monoclinic Sn6Mg5Ca [C2/m, #12] was studied in rev-vdW-DF2, where its electronic density of states near the Fermi level (within about 0.4 eV) equals 0.415 states/eV per atom. Within HISS, the V_Si⁰ defect (next to 3 Si) in monoclinic Sn3Si4C3 [Cm, #8] (30-atom cell) is found to have an electronic density of states near the Fermi level (within about 0.4 eV) of 0.144 states/eV per atom.